Simulation summary

Crystal	Space group	System	Method	Remark	Work function Φ [eV]
strontium iridium cobalt boride (SrIrCoB2)	I-4m2	(100) facet, d_slab = 3.7 Å	r²SCAN	doubtful	4.65